Computed values

- monoclinic ZrO2 (P21/c), Ge on Zr's site next to Ge on Zr's site, charge +1, spin 1/2, about Ci symmetry, nucleus: Zr with 7 O at 2.05 to 2.30 Å, 4.52 Å from the atom with the most spin, mean of 2 alike: HSE06 hybrid DFT (remark: the isotropic part is numerically unsure by about 3 MHz; the isotropic part lacks core polarization) ⁹¹Zr isotropic hyperfine coupling constant -0.54 MHz
- HfZrO4 (Pc), Cr on Hf's site, polar orthorhombic phase, Hf and Zr in alternate (001) planes, charge +1, spin 1/2, about C1 symmetry, nucleus: Zr with 7 O at 2.03 to 2.30 Å, 3.33 Å from the atom with the most spin: r²SCAN on HSE06 geometries (remark: hardly checked against measurements for such a metal; may be spin-contaminated; the isotropic part is numerically unsure by about 3 MHz; the isotropic part lacks core polarization; in a test radical the isotropic part was over 25% off the all-electron value) ⁹¹Zr isotropic hyperfine coupling constant -12.8 MHz